DFT results

At the DFT-r2SCAN level, TlAu3I4 (No. 2) shows a density of 7.43 g/cm³, an energy above competing phases of 24 meV/atom and a cohesive energy of 2.40 eV/atom.

At the HSEsol level, K4Ac7Cl25 (No. 6) shows a calculated least direct gap of 5.87 eV, a density of 4.23 g/cm³ and an energy above competing phases of 20 meV/atom.

According to r2SCAN+rVV10, TlGeBr3 (R3m) has a density of 5.09 g/cm³, an energy above competing phases of 46 meV/atom and a cohesive energy of 2.88 eV/atom.

At the DFT-r2SCAN level, SnAs2 (No. 205) shows a volume of 24 Å³ per atom.

At the DFT-r2SCAN level, LaCuF6 (R-3m) shows a volume of 12 Å³ per atom.

According to r2SCAN+rVV10, CaCrCl6 (No. 146) has an energy of formation of -1.8 eV per atom.

At the DFT-r2SCAN level, ordered Ag2Se0.5S0.5 (No. 38) shows an energy of formation of -0.1 eV per atom.

According to DFT-r2SCAN, GdVWO6 (No. 149) has a volume of 13 Å³ per atom.